Calculated properties

[r²SCAN+rVV10] m-HfO2(-111), clean before modification, with 6.9 O nm⁻² converted to 2 Br each, 1.31 nm² supercell (remark: a rebuilt layer, which a real surface needn't reach; from a provisional projection): bond-averaged Br-Hf ICOHP for added Br atoms with Hf coordination number 1 = -5.28 eV, mean bromine–hafnium bond order (ICOBI) for added bromine bound to 1 Hf = 1.08
[rev-vdW-DF2] WCl5 adsorbed on bare Ti(0001), coverage 0.84 per nm², reacted: split into WCl4 (on Ti) and Cl (on Ti), 1 W-Cl bond opened (remark: the same calculation in r2SCAN+rVV10 missed its lab check; the program warned about an electronic state; other products may be lower): reactive adsorption energy E_ads vs. gas-phase adsorbate (more negative = stronger binding) = -9.76 eV
[r2SCAN] amorphous gallium zinc oxide with an atomic Ga:Zn ratio of 1:2, O atom (bonded to 1 Ga and 2 Zn; 2.76 Å from the defect) at interstitial H (charge -1; as H on metal; nearest metals Ga at 1.5 Å, Ga at 2.6 Å, Zn at 2.9 Å, Zn at 3.0 Å and Ga at 3.1 Å) (remark: not checked against measurements; a learned potential made the glass; usually not the lowest form at this charge; includes a lasting rearrangement of the glass; without the cell's charged background, about 0.2 eV higher per unit of positive charge; with the core hole its sign may differ): initial-state ΔBE(O 1s) vs. the O mean in the defect-free film = -0.57 eV, O 1s binding energy shift without final-state effects, relative to the same atom in the absence of the defect = -0.45 eV
[HSE06 on r²SCAN geometries] am-Ga2O3, Ga atom (bonded to 5 O; 3.91 Å from the defect) at an O vacancy (charge 0; the missing O was bonded to 4 Ga; nearest metals Ga at 2.0 Å, Ga at 2.1 Å, Ga at 2.3 Å, Ga at 2.3 Å and Ga at 3.1 Å) (remark: such values missed their lab check; a learned potential made the glass): C_Q (e²qQ/h) of ⁷¹Ga = -24.0 MHz
[r²SCAN ΔSCF on r²SCAN+rVV10 geometries] bare, unpassivated (10-10) GaN, Cl atom (bonded to Cl) of intact adsorbed Cl2, adsorbed at a surface density of 1.01 × 10¹⁴ per cm² (remark: not checked against measurements; at best metastable, as a reacted form is lower): initial-state part of the Cl 2p3/2 XPS chemical shift relative to chlorine bonded to one neighboring chlorine in Cl2 vapor = -2.22 eV
[BEEF-vdW on rescaled rev-vdW-DF2 geometries] boron interstitial in the subsurface region of tetragonal WSi2(112) (Si-terminated), 1.2 × 10¹⁴ B atoms/cm², most stable position down to a depth of 2.15 Å (remark: the same calculation in rev-vdW-DF2 missed its lab check on pure metals; reference state: metastable, as a structure with a displaced host atom lies lower): relative energy (on-surface boron taken as zero) = -0.63 eV
[r²SCAN+rVV10//rev-vdW-DF2] Cl transfer from adsorbed SiCl3CH3 to the Mo/Si-terminated tetragonal MoSi2(110) surface to give SiCl2CH3* and Cl* (remark: the same calculation in rev-vdW-DF2 missed its lab check; the saddle has no imaginary mode on a rigid slab): energy barrier for the surface reaction from the adsorbed initial state = 0.44 eV, transition-state energy relative to the gas-phase reactant = -1.12 eV
[PBEsol] Ru (space group P63/mmc), adsorbed atomic I on the (0001) surface, unreconstructed, with the A step (close-packed, with a square microfacet), on the vicinal (01-19) surface with terraces 10.5 Å wide on average, between A and B steps in turn, one I per 8.1 Å of step, with I in the terrace's middle, in an hcp hollow, bonded to 3 Ru of the terrace: perpendicular distance d_⊥ above the bulk-terminated terrace = 2.12 Å, nearest I–Ru separation = 2.67 Å
[HISS] O vacancy with 2 F atoms added near the interface between amorphous SiO2 and β-Ga2O3(-201), β-Ga2O3, 1.0 Å from interface 1 (remark: one site in one model; not checked against measurements): energy required to remove 2 F as free atoms, with the charge staying at 0 = 9.84 eV, binding energy (positive if bound) relative to 2 free F atoms (Fermi level at the VBM of β-Ga2O3) = 3.59 eV, binding energy (positive if bound) relative to 2 free F atoms (Fermi level at mid-gap of β-Ga2O3) = 8.94 eV, binding energy (positive if bound) relative to 2 free F atoms (Fermi level at the CBM of β-Ga2O3) = 9.84 eV
[r2SCAN] Re (space group P6_3/mmc, hexagonal), vacancy-mediated migration of In, on the Re sublattice, in a pair with one Re vacancy: Q_Bader(In), lowest-energy state = 0.31 e, magnetic moment of the indium atom in the minimum-energy configuration = 0 μB, relaxation volume Ω_rel of the lowest-energy state = -0.3 Å3, closest In-Re contact in the lowest-energy structure = 2.77 Å
[r2SCAN] GaN:Pb (P63mc, [Pb] = 2.7×10²¹ cm⁻³, 6.25% of Ga sites), periodically repeated neutral dopants, lattice constants fixed at the undoped r2SCAN values, no SOC (remark: not checked against measurements; its carriers are neither clearly free nor bound; the conduction band edge is ill-defined): lowest majority-spin CBM sublevel shift (doped minus undoped) = -0.936 eV, spectral weight of the lowest majority-spin level of the split conduction band minimum = 62 %, dopant-induced energy shift of the second-lowest level arising from conduction-band-edge splitting in the majority-spin channel = 0.721 eV, w_2 of the split conduction band minimum (majority spin) = 36 %
[HISS] wurtzite AlN, substitutional vanadium impurity at the Al site, M_tot = 2 μ_B at q = 0, M_tot = 3 μ_B at q = -1 (remark: this method missed its lab check): E(0/-) - E_VBM = 5.02 eV, E_CBM - E(0/-) = 1.60 eV